SevenNet-0 (machine-learned potential) gives SrRhBr6 in R-3m a Voigt–Reuss–Hill shear modulus of 4.05 GPa, a Young's modulus E in the Hill approximation of 10.98 GPa, a C11 of 13.19 GPa, a C12 of 7.50 GPa, a C13 of 14.72 GPa and a C33 of 43.11 GPa.
LC-ωPBE predicts that Li3Y3Pd2PtSi3 in Cm (Cm ordered phase) has a computed energy gap of 4.78 eV.